Task: estimate the optB88-vdW//rev-vdW-DF2 result for the O-transfer step from adsorbed COOH to the Cu(111) surface, COOH* → COH* + O* (remark: not checked against measurements).
Answer: energy of reaction with all species adsorbed separately 1.38 eV

Task: estimate the optB88-vdW//r²SCAN+rVV10 result for the reaction [C5H7O2]* + Mo(C6H6)2 → [C5H7O2]Mo(C6H6)* + C6H6 at a full inhibitor layer of acetylacetone (enol) (bound by Hacac + NH2* → C5H7O2* + NH3; 3.4 per nm²) on a-Si3N4 with 4.3 NH2/nm² and 4.3 NH/nm² (1.16 nm² supercell) (remark: not checked against measurements; a structure isn't fully relaxed; its edge-sharing tetrahedra may be unusually reactive; one patch of a glass that a learned potential made; the slab has a lower form).
Answer: adsorbed-product state energy with respect to the isolated reactants 0.30 eV and ΔE, separated reactants → separated products 0.90 eV

Q: What does HSE06-D3(BJ)//r²SCAN+rVV10 give for the reaction Ga (adatom) + In (top layer) → Ga (top layer) + In (adatom) (an adatom's exchange into the top layer) on adsorbate-free InP(110) (1.47 nm² surface cell) (remark: not checked against measurements)?
A: The energy of the products relative to the reactants is -0.43 eV and the reaction energy to the product, at the best site found is -0.52 eV.

Task: estimate the rev-vdW-DF2//r²SCAN+rVV10 result for the reaction HfCp2Cl2 → Hf(C5H5)2Cl* + Cl* (HfCp2Cl2 = dichlorobis(cyclopentadienyl)hafnium) at a full inhibitor layer of (dimethylamino)trimethylsilane (bound by SiMe3(NMe2) → SiC5H14N* + ½ H2; 2.0 per nm²) on W(110) (clean surface) (1.48 nm² supercell) (remark: not checked against measurements; a product has no bond to the surface, and might desorb; the inhibitors move aside, over an unknown barrier).
Answer: adsorbed-product state energy with respect to the isolated reactants 0.05 eV

Task: estimate the rev-vdW-DF2//r²SCAN+rVV10 result for the reaction [C5H6O2]H* + TiCl4 → [C5H6O2]TiCl3* + HCl at a full inhibitor layer of acetylacetone (enol) (bound by Hacac → C5H7O2* + ½ H2; 2.5 per nm²) on Ru(0001) (clean surface) (1.57 nm² supercell) (remark: not checked against measurements).
Answer: ΔE, separated reactants → separated products 0.15 eV

Q: What does PBE0-D3(BJ) on r²SCAN+rVV10 geometries give for the reaction Ta-N + HF → Ta-F + H-N of one molecule with one Ta-N bond in vitreous Ta3N5 (single reaction site picked for a low TS: breaking bond 2.08 Å, first shell of attacked Ta 6 N, first shell of leaving N 3 Ta, angles to the bond at leaving atom 90° and 100°) (remark: the same calculation in r2SCAN+rVV10 missed its lab check on reaction energies; a learned potential made the glass; the search is unsure in glasses with a metal; the molecule falls apart with no barrier; the attacked bond doesn't fully break)?
A: The energy of the product minus that of the free molecule plus the empty glass is -1.18 eV.

Task: estimate the optB88-vdW//r²SCAN+rVV10 result for the reaction Ru(EtCp)2 → C14H17Ru* + H* (by C-H scission, on the surface's metal atoms; Ru(EtCp)2 = bis(ethylcyclopentadienyl)ruthenium) at a full inhibitor layer of N,N-dimethylaniline (bound by PhNMe2 → C8H10N* + ½ H2; 2.2 per nm²) on TiN(100) (clean surface) (1.78 nm² supercell) (remark: not checked against measurements).
Answer: adsorbed-product state energy with respect to the isolated reactants 1.49 eV

Task: estimate the rev-vdW-DF2//r²SCAN+rVV10 result for the reaction [C5H7O2]* + MoO2Cl2 → Cl* + [C5H7O2]MoO2Cl* at a full inhibitor layer of acetylacetone (enol) (bound by Hacac → C5H7O2* + ½ H2; 3.3 per nm²) on Mo(110) (clean surface) (1.54 nm² supercell) (remark: not checked against measurements).
Answer: adsorbed-product state energy with respect to the isolated reactants -0.27 eV

Task: estimate the rev-vdW-DF2 result for the surface reaction CH3I_ads → CH3_ads + I_ads on NiAl(110), Al/Ni termination (remark: not checked against measurements).
Answer: energy of reaction with all species adsorbed separately -1.00 eV

Task: estimate the ωB97M-V//r²SCAN+rVV10 result for the reaction O-H* + Hf(NMe2)4 → O-Hf(NMe2)3* + HNMe2 (Hf(NMe2)4 = tetrakis(dimethylamido)hafnium) at a full inhibitor layer of trimethoxy(phenyl)silane (bound by SiPh(OMe)3 + H* → SiC8H11O2* + CH4O; 2.1 per nm²) on amorphous SiO2 surface with an OH density of 4.1 nm⁻² (1.45 nm² supercell) (remark: not checked against measurements; one patch of a glass that a learned potential made; the slab has a lower form).
Answer: adsorbed-product state energy with respect to the isolated reactants -1.80 eV and ΔE, separated reactants → separated products -1.52 eV

Task: estimate the r²SCAN+rVV10//rev-vdW-DF2 result for the reaction Ir(EtCp)(chd)* + O* → Ir(EtCp)* + cyclo[CH(O)CHCH2CH2CHCH]* on Ir(111) (chd: 1,3-cyclohexadiene) (remark: this method puts whole depositions too far uphill).
Answer: energy of reaction with all species adsorbed separately -2.78 eV

Task: estimate the optB88-vdW//rev-vdW-DF2 result for the reaction step from RhCl(PF3)2* and BH2* to Rh(PF3)2* and BH2Cl* on the Rh(111) facet (remark: this method puts whole depositions too far uphill).
Answer: energy of reaction with all species adsorbed separately 0.36 eV

Task: estimate the rev-vdW-DF2 result for the reaction Co(iPr-amd)2* → Co(CH3CH(CH3)NC(CH3)NC(CH3)CH3)(iPr-amd)* + H* on Co/Si-terminated CoSi(100) (iPr-amd: N,N'-diisopropylacetamidinate) (remark: this method puts whole depositions too far uphill; close to its periodic image, so may depend on the cell's size).
Answer: energy of reaction with all species adsorbed separately 0.41 eV

Task: estimate the rev-vdW-DF2 result for the H-transfer step from adsorbed CH3N(CH)CHCN(CH3)CH3 to the Co(0001) surface, CH3N(CH)CHCN(CH3)CH3* → CH3N(CH)CHCN(CH2)CH3* + H* (remark: not checked against measurements).
Answer: energy of reaction with all species adsorbed separately -0.11 eV

Q: What does r²SCAN+rVV10//rev-vdW-DF2 give for MoO2(NH3)* → MoO2* + NH3* on the Mo/N-terminated β-Mo2N(001) surface (remark: this method puts whole depositions too far uphill; the program warned about an electronic state)?
A: The energy of reaction with all species adsorbed separately is -0.09 eV.

Q: What does rev-vdW-DF2 give for the reaction PF* → F* + P* on Si-terminated tetragonal MoSi2(112) (remark: not checked against measurements; the surface itself rearranges)?
A: The energy of reaction with all species adsorbed separately is -1.84 eV.

Task: estimate the r²SCAN+rVV10 result for the reaction SiH3* → SiH2* + H* (decomposition of an adsorbed fragment; the group's H moves to a surface Si atom that is bonded to its site, and its Si atom bonds to a surface Si atom that is bonded to its site) at neighbouring atoms of two dimers in one row (Si-SiH3 and Si-H) on otherwise unpassivated Si(001)-(2×1) (2.36 nm² surface cell) (remark: not checked against measurements).
Answer: reaction energy to the product, at the best site found -0.93 eV

Task: estimate the r²SCAN+rVV10//rev-vdW-DF2 result for H2O* + F* → HF* + OH* on Si-terminated tetragonal WSi2(112) (remark: not checked against measurements).
Answer: energy of reaction with all species adsorbed separately 0.68 eV

Q: What does optB88-vdW//r²SCAN+rVV10 give for the reaction OctSH → C8H17S* + H* (by S-H scission; OctSH = 1-octanethiol) on amorphous Al2O3 surface with an OH density of 7.2 nm⁻² (2.22 nm² supercell) (remark: not checked against measurements; one patch of a glass that a learned potential made; the slab has a lower form)?
A: The adsorbed-product state energy with respect to the isolated reactants is -0.89 eV.

Task: estimate the optB88-vdW//rev-vdW-DF2 result for TaCl* + * → Ta* + Cl* on Al-terminated Al3Ta(110), with * a surface site (remark: this method puts whole depositions too far uphill).
Answer: energy of reaction with all species adsorbed separately 0.77 eV

Q: What does r²SCAN+rVV10 give for the reaction [C4H9N]H* + HfCp(NMe2)3 → [C4H9N]Hf(C5H5)(NMe2)2* + HNMe2 (HfCp(NMe2)3 = (cyclopentadienyl)tris(dimethylamido)hafnium) at a full inhibitor layer of butylamine (bound by BuNH2 + OH* → C4H10N* + H2O; 4.2 per nm²) on amorphous HfO2 surface with an OH density of 6.7 nm⁻² (1.19 nm² supercell) (remark: not checked against measurements; one patch of a glass that a learned potential made)?
A: The adsorbed-product state energy with respect to the isolated reactants is 1.38 eV and the ΔE, separated reactants → separated products is 1.00 eV.

Task: estimate the r²SCAN+rVV10 result for the etch step *NbBr2 + *Br → NbBr3(g) (the Nb is an adatom, and takes Br from the terrace) on Nb(110) with 3.3 Br per nm² on its terrace (1.23 nm² cell) (remark: not checked against measurements).
Answer: ΔE_rxn before desorption of the products 0.21 eV

Q: What does optB88-vdW//rev-vdW-DF2 give for surface decomposition of TaBr2* to TaBr* + Br* on the Si termination of TaSi2(10-12) (remark: this method puts whole depositions too far uphill)?
A: The energy of reaction with all species adsorbed separately is -0.07 eV.

Q: What does ωB97M-V//r²SCAN+rVV10 give for the etch step *TiF + *O + HF(g) + HF(g) → *TiF-F + *O-H + HF(g) (HF splitting its H-F bond over TiF and O, with a second HF as the proton's relay) on fluorine-terminated (110) face of rutile TiO2 with 5.2 bridging and 5.2 singly coordinated F per nm² (1.15 nm² surface cell) (remark: not checked against measurements; other bonds change too; sensitive to the slab's thickness; the surface is metastable, as it has a lower form)?
A: The best-site net reaction energy including product desorption, relative to the separated reactants is 0.14 eV.